r2SCAN ΔSCF predicts that a Te$_{Si}$-O$_{i}$ pair in silicon-I (charge +2, atom: O with 2 Si at 1.60 to 1.63 Å, part of the defect) (remark: such values missed their lab check; one k-point can split like atoms by about 0.3 eV) has an O 1s binding energy minus that of interstitial oxygen in charge state 0 of 0.92 eV, an initial-state term of ΔE$_{B}$(O 1s) (reference: interstitial O, defect charge 0) of 0.92 eV and a final-state contribution to the O 1s core-level shift relative to interstitial O in charge state 0 of 0.00 eV.
transition-state theory on ωB97M-V//r2SCAN+rVV10 predicts that the etch step CH3F(g) → CH3 (on 1 O) + F (on 2 Hf) (CH3F breaking its C-F bond) on adsorbate-free m-HfO$_{2}$(001) (lateral cell area of 1.06 nm²) (remark: not checked against measurements; the surface is metastable, as it has a lower form) has a log10 of the reaction rate per free site (s⁻¹) from the gas at 1 Torr and 250 °C of -2.5, a log10 of the reaction rate per free site (s⁻¹) from the gas at 1 Torr and 600 °C of -0.6, a log10 k (k in s⁻¹) at 25 °C, starting from the adsorbed state of -9.7, a log10 k (k in s⁻¹) at 250 °C, starting from the adsorbed state of -0.2 and a log10 k (k in s⁻¹) at 600 °C, starting from the adsorbed state of 4.9.
r2SCAN ΔSCF gives a Zn atom (with a share of the trapped electrons; neighbours O at 1.99, 2.00 and 2.02 Å; nearest metal Ga at 2.44 Å; 1.86 Å from the defect) at an O vacancy holding one H (charge -1; as H on metal; the missing O was bonded to 3 In and 1 Ga; nearest metals Ga at 1.5 Å, Zn at 1.9 Å, Ga at 2.2 Å, Zn at 3.2 Å and Ga at 3.3 Å) in amorphous-phase InGaZnO$_{4}$ (remark: not checked against measurements; a learned potential made the glass; metals trap two of the electrons, and in HSE06 such forms are almost never as stable as charge +1; without the cell's charged background, about 0.2 eV higher per unit of positive charge) a zinc 2p core-level binding energy minus its mean value in the film without defects of -0.41 eV.
rev-vdW-DF2//r2SCAN+rVV10 predicts that bis(ethylcyclopentadienyl)ruthenium adsorbed on TiN(111) with a full monolayer of O at the next-layer N lattice sites and 1/3 ML H bonded to O (lateral cell area: 0.93 nm²) (remark: not checked against measurements; crowded by its periodic images) has a molecular adsorption energy (negative if bound) of -1.13 eV.
LAK on r2SCAN geometries predicts that an O atom (bonded to 3 In; to 3 In and 1 Zn without the defect; 2.29 Å from the defect) at an O vacancy holding two H (charge +2; as one H on metal and a hydroxyl; the missing O was bonded to 2 In and 1 Ga; nearest metals Ga at 1.8 Å, In at 2.2 Å, In at 2.4 Å, Ga at 3.4 Å and Zn at 3.5 Å) in In-Ga-Zn oxide (amorphous, 3:1:2 metal atomic ratio) (remark: such values missed their lab check; a learned potential made the glass) has a ¹⁷O C_Q of 4.80 MHz.
scalar-relativistic r2SCAN gives an isolated neutral Ar–Tl atom pair (different orbitals for different spins, lowest state found) an expectation value of S² at a separation of 1.3 Å of 0.76, an expectation value of S² at a separation of 1.4 Å of 0.76, an expectation value of S² at a separation of 1.5 Å of 0.76, an expectation value of S² at a separation of 1.6 Å of 0.76, an expectation value of S² at a separation of 1.8 Å of 0.76 and an expectation value of S² at a separation of 2 Å of 0.75.
r2SCAN+rVV10 predicts that the Ta-on-Nb substitutional defect at the 180° ferroelectric domain wall parallel to (11$\bar{2}$0) in R3c LiNbO$_{3}$ (Y wall, defect charge 0 e, site (0.5, 0.5, 0.5) of the paraelectric rhombohedral parent cell, A$_{wall}$ = 82 Å² per defect) (remark: not checked against measurements) has a binding energy of the defect to the domain wall, positive for attraction of 0.045 eV and an energy difference between the two domains (absolute value) of 0.000 eV.
r2SCAN+rVV10 predicts that the etch step (*O)SiF3 + COF2(g) → *OCOF + SiF4(g) (COF2 breaking the last Si-O back bond; once the site has reacted with 1 HF) on α-quartz SiO$_{2}$(0001) slab terminated with 9.7 fluorine atoms per nm² (periodic slab with a lateral area of 1.44 nm²) has a change in supercell dipole along the outward surface normal, from the pre-reaction surface to the post-reaction surface free of gaseous products of -0.04 e Å.
scalar-relativistic PBE0 predicts that an isolated neutral Sr–Xe atom pair (most stable electronic state found, E = 0 for the dissociated atoms) (remark: not checked against measurements) has an interaction energy ΔE$_{int}$ at 0.8 Å of 624.0 eV, an interaction energy ΔE$_{int}$ at 0.9 Å of 401.9 eV, an interaction energy ΔE$_{int}$ at 1 Å of 272.0 eV, an interaction energy ΔE$_{int}$ at 1.1 Å of 190.2 eV, an interaction energy ΔE$_{int}$ at 1.2 Å of 135.2 eV and an interaction energy ΔE$_{int}$ at 1.3 Å of 97.09 eV.
B3LYP-D4/C-PCM predicts that the third intermediate in the aqueous oxidation of the Ge-Si bond of Ge(OH)2F-SiH3 (a cluster model of SiGe) by H2O2 (3 further explicit waters, etchant at 1 mol/L, multistep oxidation; at this point: with the bond broken and nothing in its place) has a distance between the central Ge and the leaving Si of 5.449 Å.
HSE06 (partly with r2SCAN force constants) + T-matrix and Boltzmann transport gives Si on As's site in zinc-blende InAs (space group F-43m) (charge -1, no free-carrier scattering, 1e20 defects/cm³) (remark: the same calculation in r2SCAN missed its lab check on dopants that give free carriers; the defect's scattering is probably a little low) a relative reduction in κ$_{ph}$ (300 K) of 14 % and a defect contribution to the thermal resistivity at room temperature of 5.8 m K/kW.
transition-state theory with Eckart tunneling on ωB97M-V//ωB97X-D3(BJ) gives the gas-phase reaction ScBr$_{3}$ + HCOOH → Sc(HCOO)Br$_{2}$ + HBr (remark: this method missed its lab check on rates; in ωB97M-V at 300 °C it's limited by collisions, so only an upper bound; overstated, as the saddle lies below the reactants) a log10(k$_{∞}$/cm³ molecule⁻¹ s⁻¹) at 100 °C of -9.5, a log10(k$_{∞}$/cm³ molecule⁻¹ s⁻¹) at 200 °C of -9.4, a log10(k$_{∞}$/cm³ molecule⁻¹ s⁻¹) at 300 °C of -9.5 and a log10(k$_{∞}$/cm³ molecule⁻¹ s⁻¹) at 400 °C of -9.7.
RPBE-D3//r2SCAN+rVV10 gives HCOOH on fluorinated alpha-Al$_{2}$O$_{3}$(0001) with 15.3 bridge-bonded F per nm² (molecular adsorption, coverage 0.73 nm⁻²) (remark: not checked against measurements) an adsorbate binding energy E$_{b}$ (more negative = stronger binding) of -0.24 eV.
rev-vdW-DF2 gives AlH$_{2}$(N(CH$_{3}$)$_{2}$)(ads) on W(110) a change in zero-point energy upon adsorption of 0.05 eV, a sum of net atomic Bader charges over the adsorbate of -0.15 e, a work function change upon adsorption at one adsorbate per 1.14 nm² of -0.87 eV and a largest harmonic frequency of the adsorbed species of 2994 cm⁻¹.
rev-vdW-DF2 predicts that the elementary step SiCl$_{2}$F* + * → SiClF* + Cl* on Mo$_{3}$Si(110) with Si termination has a Si-Cl separation at the saddle point for the dissociating bond of 3.13 Å, an imaginary frequency of the transition state (magnitude, rigid slab) of 62 cm⁻¹, a q$_{ads}$(TS), net Bader charge of -0.68 e and a ZPE difference between transition state and initial state of -0.02 eV.
scalar-relativistic CCSD(T) predicts that an isolated neutral Na–Lu atom pair (head-on approach along the lowest potential curve found, at the stated c.m. energy) (remark: not checked against measurements) has a minimum interatomic separation R$_{min}$ in a collision at 1000 eV of 0.519 Å and a minimum interatomic separation R$_{min}$ in a collision at 3000 eV of 0.357 Å.
PBEsol ΔSCF on r2SCAN+rVV10 geometries predicts that a C atom (in C2H6N; bonded to 3 H and N; one of 2 alike) of the adsorbed product of the step Ti(NMe2)4 → Ti(NMe2)3* + NMe2* on pristine Ru(0001) (coverage = 0.99/nm2) (remark: not checked against measurements; the product may have lower forms) has a C 1s core-electron binding energy shift (ΔCEBE) referenced to C attached to 3 H and one N in gaseous Ti(N(CH3)2)4 after addition of the work function of the surface without adsorbates of -0.50 eV.
DD-RSH-CAM predicts that the point defect In$_{Zr}$ in ordered Hf$_{0.5}$Zr$_{0.5}$O$_{2}$ (space group No. 2) (alloy with an ordered atomic arrangement) (remark: a further charge may be stable; this method missed its lab check) has a most positive thermodynamically stable charge state of 3 e and a lowest stable charge state of -1 e.
r2SCAN+rVV10//rev-vdW-DF2 predicts that CF3CO adsorbed on Rh(111) precovered with 4.0 I per nm² (1.01 nm² cell) (remark: the same calculation in rev-vdW-DF2 missed its lab check on clean surfaces; the slab's lower magnetic state isn't used) has a reaction energy of formation from gaseous H$_{2}$O, CH$_{4}$, HF and H$_{2}$ of 3.89 eV and a change in adsorbate binding energy from the clean surface (positive = weakened, negative = strengthened) of 0.19 eV.
rev-vdW-DF2 predicts that the reaction SiCl4* → SiCl3* + Cl* on Ni/Si-terminated NiSi(111) (remark: not checked against measurements) has a surface reaction energy ΔE, each adsorbate in its own cell of -1.53 eV.
r2SCAN+rVV10 gives a C atom (bonded to O, and to Al of the surface) of intact adsorbed CO on bare Al(111) (coverage 0.91 per nm²) an interatomic distance between bonded C and O atoms of 1.14 Å, an interatomic distance of the C-Al bond (adsorbate to substrate) of 2.01 Å and a perpendicular height above the outermost heavy atom of the adsorbate-free substrate of 2.1 Å.
ωB97M-V/SMD//B3LYP-D4 with no outer waters gives [GeCl$_{4}$] in water (T-4 geometry, singlet spin state) a WBI(Ge–Cl) of 0.90.
PBE0-D3(BJ)/SMD//B3LYP-D4 with no outer waters gives the aqueous conversion of [Zn(C6H5O)(H2O)5]⁺ (octahedral, singlet, ligand bound by 1 phenolic O) to [Zn(C6H5O)(H2O)4]⁺ (trigonal bipyramidal, singlet, ligand bound by 1 phenolic O) (balanced by liquid water; ligand, in any protonation state: phenolate) (remark: not checked against measurements) a ΔG°(25 °C) of -0.2 kJ/mol.
LDA gives polar orthorhombic Hf$_{0.5}$Zr$_{0.5}$O$_{2}$ (space group 29) with cation-site Ba at 3.12% and compensating O vacancies on 1.56% of the O sublattice (stress-free boundary conditions, one quasirandom Zr$_{16}$Hf$_{15}$BaO$_{63}$ simulation cell, whole-cell polarization switching that swaps polar and spacer layers) (remark: not checked against measurements) an energy barrier for polarization reversal of 60.0 meV per formula unit, an energy offset of the reversed-polarization state from the starting state, without dopant migration of 29.0 meV per formula unit and a P$_{s}$ along c (ΔP/2) of 51.5 μC/cm².